First-principles data

## MoSnHfS6, isolated sheet
r2SCAN results
electron affinity: 5.65 eV

## AlSb (aluminum antimonide) (F-43m), (110) facet, 4.4 Å film
PBEsol results
electron affinity: 3.80 eV
experiment: electron affinity 3.65 eV (single crystal, (110) face, photoelectric threshold minus gap)

## Ga2InP3(11-20) surface (P3m1), 5.9 Å film
PBEsol results
electron affinity: 4.91 eV

## zinc-blende GaSb (F-43m), (110) surface, 17.3 Å film
r2SCAN results
electron affinity: 3.97 eV
experiment: electron affinity 4.06 eV (single crystal, (110) face, photoelectric threshold minus gap)

## ZnMg4O5, (100)-oriented film, about 13 Å thick ({211} on the underlying cubic axes), with Ca for the outermost Mg
PBEsol results
electron affinity: 2.39 eV

## Y2O3 (yttrium(III) oxide), (0001)-oriented film, about 10 Å thick, with Al for the outermost Y
WC results
electron affinity: 2.28 eV

## Ge2SSe, isolated sheet, under -1.2% of biaxial strain in its plane
PBE results
electron affinity: 3.38 eV

## α-LiAlO2 (R-3m), (11-20) surface, 14.0 Å film
r2SCAN results
electron affinity: 1.78 eV